DFT results

## tetragonal MgAg2TiS4 [I-4]
PET-OMAD-S (machine-learned potential) results
bulk modulus: 63 GPa

## orthorhombic Cd4ZnS5 [Imm2]
PBEsol results
bulk modulus: 64 GPa

## PtTeSe4 [P-1]
r2SCAN+D3(BJ) results
bulk modulus: 36 GPa

## monoclinic In8Si3GeO4 [C2]
SevenNet-l3i5 (machine-learned potential) results
bulk modulus: 38 GPa

## tetragonal Np2SO [P4/mmm]
PBEsol results
bulk modulus: 134 GPa

## orthorhombic Cu2AlTeSe2 [Cmc2_1]
PBEsol results
bulk modulus: 69 GPa

## Sn3CSi12 [Fmm2]
PET-MAD-S 1.6 (machine-learned potential) results
bulk modulus: 82 GPa

## RbNa2ReO4 [I-4]
PBEsol results
bulk modulus: 40 GPa